Calculated properties

We ran PBEsol on HSE06 geometries on Ga on As's site next to Si on As's site in zinc-blende GaAs (F-43m) (charge 0, spin 1/2, about C1 symmetry, nucleus: As with 4 Ga at 2.45 to 2.47 Å, 4.01 Å from the atom with the most spin) (remark: sensitive to the k-mesh; the isotropic part lacks core polarization; in a test radical the isotropic part was over 25% off the all-electron value) and found that its ⁷⁵As isotropic hfcc is 25.5 MHz and its ⁷⁵As anisotropic HFCC (A∥ − A_iso)/2 is 22.2 MHz.